Computed values

ordered Sc₀.₂₅Al₀.₇₅N (space group Amm2, No. 38), -0.8% uniaxial strain along [010] by r²SCAN -> first-shell Sc bond distance (max.) 2.058 Å, strain averaged over the two transverse directions 0.241 %